We ran DFT (PBEsol) on Al2 C4 Ti5 V1 in No. 164 and found that its intrinsic resistivity at 300 K is 21.0 uOhm cm.
When ordered Mg₀.₆Zn₀.₄S₀.₂Te₀.₈ in No. 8 is calculated with DFT (r2SCAN) (remark: without LO-TO splitting), the ω_max(Γ) is 323 cm^-1.